DFT results

We ran PBEsol ΔSCF on r2SCAN geometries on Zn on Ti's site in rutile TiO2 (P42/mnm) (charge -2, atom: Ti with 6 O at 1.88 to 2.00 Å, 2.9 Å from the defect) (remark: such values missed their lab check, which had only other elements) and found that its ΔEB(Ti 2p) relative to the perfect crystal is -0.15 eV.
When a Pt atom (bonded to 9 Pt at 2.73 to 2.83 Å; in the electrode's outer plane) in a stack of amorphous ZrO2 between Pt(111) electrodes is calculated with r2SCAN ΔSCF (remark: atoms' shifts narrowly missed their lab check; one small model of the interface), the Pt 4f binding energy shift relative to the average peak position in the electrode interior is -0.19 eV.
When the H_i–Zn_Sn center in rutile tin dioxide (P4_2/mnm) (charge -1) is calculated with r2SCAN (remark: such values missed their lab check, which had only other elements), the initial-state Sn 3d core-level shift ΔEB with respect to the perfect crystal for the atom at 2.7 Å from the defect centre is -0.25 eV, the initial-state Sn 3d core-level shift ΔEB with respect to the perfect crystal for the atom at 3.1 Å from the defect centre is -0.39 eV, the initial-state Sn 3d core-level shift ΔEB with respect to the perfect crystal for the atom at 3.2 Å from the defect centre is -0.14 eV, the initial-state Sn 3d core-level shift ΔEB with respect to the perfect crystal for the atom at 3.8 Å from the defect centre is -0.69 eV and the initial-state Sn 3d core-level shift ΔEB with respect to the perfect crystal for the atom at 4.5 Å from the defect centre is -0.47 eV.
When an O atom (bonded to 2 In and 1 Ga; 2.73 Å from the defect) at an O vacancy holding one H (charge -1; as H on metal; the missing O was bonded to 3 Ga; nearest metals Ga at 1.8 Å, Ga at 1.9 Å, Ga at 2.2 Å, Ga at 3.3 Å and Ga at 3.9 Å) in non-crystalline In-Ga oxide of metal composition In:Ga = 1:5 is calculated with LAK on r2SCAN geometries (remark: such values missed their lab check; a learned potential made the glass; metals trap two of the electrons, and in HSE06 such forms are almost never as stable as charge +1), the ¹⁷O C_Q is 5.35 MHz.
We ran HSE06 (partly with r2SCAN force constants) + T-matrix and Boltzmann transport on C_O in bixbyite indium oxide (charge +4, C relaxed off the site, like an interstitial beside a vacancy, no free-carrier scattering, 1e20 defects/cm³, 300 K, relaxation-time approximation) (remark: the same calculation in r2SCAN missed its lab check on dopants that give free carriers; the defect's scattering is probably a little low; the change in the bonds probably reaches beyond the atoms calculated; rough, as an atom is too loosely held to be harmonic) and found that its vibrational frequency below which modes carry 50% of the phonon heat flux is 1.2 THz and its phonon mean free path at 50% cumulative thermal conductivity is 160 nm.
We ran transition-state theory on r2SCAN on r2SCAN+rVV10 geometries on one H2 molecule in organosilicate glass (SiCOH) with one methyl group to each Si (modelled as Si22C22O33H66) (remark: not checked against measurements; the glass is a bond-switching model; uncertain by an order of magnitude or more; a real film may be far more permeable) and found that its median log10 gas permeability over 5 cells (mol·m⁻¹·s⁻¹·Pa⁻¹, dilute limit, 25 °C) is -17.2, its median log10 gas permeability over 5 cells (mol·m⁻¹·s⁻¹·Pa⁻¹, dilute limit, 200 °C) is -15.4 and its median log10 gas permeability over 5 cells (mol·m⁻¹·s⁻¹·Pa⁻¹, dilute limit, 400 °C) is -14.5.
We ran RPBE ΔSCF on r2SCAN+rVV10 geometries on an S atom (bonded to H and C, and to Cu of the surface) of intact adsorbed PhSH on bare Cu(111) slab (coverage 1.14 per nm²) (remark: its lab check passed, but had no case like this) and found that its S 2p3/2 BE (vs. EF, one-point calibration to experiment) is 163.95 eV.
We ran PW6B95-D3(BJ)//ωB97X-D3(BJ) on the gas-phase ligand exchange Al(CH3)2Cl + SiCl4 → Al(CH3)Cl2 + SiCl3CH3 (remark: not checked against measurements) and found that its Δ‡H at 298 K (singlet PES, referenced to separated reactants) is 77.7 kJ mol⁻¹.
When the gas-phase dissociation Hf(SiH3)Cl3⁻ → Hf(SiH3)Cl2 + Cl⁻ is calculated with ωB97M-V//ωB97X-D3(BJ) (remark: not checked against measurements), the dissociation energy D_0 is 3.24 eV.
When the adsorbed product of the step O-H* + MgCp2 → O-Mg(C5H5)* + CpH on hydroxylated MgO(111), with 13.1 bridging OH per nm² (coverage 1.09 per nm²) is calculated with r2SCAN on r2SCAN+rVV10 geometries (remark: the product may have lower forms), the change in vacuum level on adsorption (after minus before) is 1.74 eV.
We ran LC-ωPBE-D3(BJ)/SMD//B3LYP-D4 on Ge–H bond cleavage in the germanium cluster model GeH(GeH3)F-H by HF2⁻ in aqueous solution (3 further explicit waters, etchant at 1 mol/L, direct path with no adduct) (remark: this method missed its lab check; the change with temperature is unreliable; ωB97M-V's barriers for Ge and SiGe are far above those from measured etch rates) and found that its log10(k_Eyring/s⁻¹) per bond at 80 °C with 1 mol/L etchant is -7.5.
When Zn_Ce in ceria (CeO2) is calculated with HSE06, the nearest-neighbour Zn–O distance, charge state +4 is 1.94 Å, the displacement of Zn from the lattice site in charge state +4 is 0.79 Å, the nearest-neighbour Zn–O distance, charge state +3 is 1.98 Å, the displacement of Zn from the lattice site in charge state +3 is 0.69 Å, the nearest-neighbour Zn–O distance, charge state +2 is 1.99 Å and the displacement of Zn from the lattice site in charge state +2 is 0.54 Å.
We ran r2SCAN+rVV10 on the band of the bend of GeH bonded to three Si (2 modes per cell) at the reacting site after the step PH3(g) → PH2* + H* (at the two atoms of one dimer (bare Si and bare Ge)) on clean Si(001)-2×1 (2.4 nm² cell) (remark: the product may have lower forms) and found that its harmonic wavenumber of the lowest mode in the band is 563 cm-1 and its harmonic wave number of the uppermost mode in the band is 573 cm-1.
We ran PBEsol on wurtzite GaN alloyed with Y at 16.7% of the cation sites ((0001) film at +2% biaxial strain, one quasi-random Ga40Y8N48 cell, lowest unconstrained path found for polarization reversal in 48 formula units) (remark: not checked against measurements) and found that its switching barrier Eb is 76.6 meV per formula unit.
When NaZn4Sb3 (P63/mmc) (r2SCAN structure) is calculated with r2SCAN (remark: its Fermi surface is small, so slight doping could change this greatly; it has a gap, or nearly one, in some functional, so may be no metal), the ρ₀λ product along a (constant mean free path approximation) is 285 ×10⁻¹⁶ Ω m², the resistivity–mean free path product for transport along c, constant-λ approximation is 1430 ×10⁻¹⁶ Ω m² and the product of bulk resistivity and electron mean free path ρ0λ (constant λ, conductivity averaged over directions) is 388 ×10⁻¹⁶ Ω m².
We ran r2SCAN+rVV10//rev-vdW-DF2 on the reaction N(CH3)2* → CH3NCH2* + H* on Si-terminated IrSi(011) (axes b < a < c) (remark: not checked against measurements) and found that its surface reaction energy ΔE, each adsorbate in its own cell is 0.13 eV.